Calculated properties

- OH-terminated SiO$_{2}$(101) (α-cristobalite, single silanols, 4.9 OH nm⁻²), etch step (*NH)2(*O)SiF + HF(g) + H2O(g) → (*NH)2SiF2 + *OH + H2O(g) (HF breaking the Si-O back bond, with H2O as the proton's relay; NH in place of two of the site's O neighbours), 1.63 nm² cell: HSE06-D3(BJ)//r2SCAN+rVV10 with a CCSD(T) cluster correction (remark: not checked against measurements) co-adsorption energy of both molecules before reaction (negative if bound) -1.10 eV, reaction energy (from the separated reactants to the separated products) 0.02 eV, reaction energy (from the separated reactants to the adsorbed products, before desorption) -0.67 eV, desorption energy of the gaseous product 0.70 eV